Computed values

When AsAu$_3$Li$_3$P (space group P3m1, no. 156) is calculated with GGA-PBEsol, the calculated band-gap energy is 0.00 eV.

When pyrophanite (MnTiO3) (space group R-3) (-1% uniaxial strain along [0001]) is calculated with SCAN, the calculated band-gap energy is 1.66 eV.